Simulation summary

When In₂AsP with a thickness of 1 µm and a doping concentration of 2 × 10¹⁵ cm⁻³ is calculated with golden-rule ionisation rates on PBE orbitals with energies matched to HSE06, the electrons' ionisation threshold is 3.47 eV.
When AlIn₃P₄ with a thickness of 1.15 µm and a doping concentration of 1 × 10¹⁵ cm⁻³ is calculated with golden-rule ionisation rates on PBE orbitals with energies matched to HSE06, the electrons' ionisation threshold is 3.64 eV.
When Ga₂AsP with a thickness of 0.7 µm and a doping concentration of 5 × 10¹⁵ cm⁻³ is calculated with golden-rule ionisation rates on PBE orbitals with energies matched to HSE06, the electrons' ionisation threshold is 3.38 eV.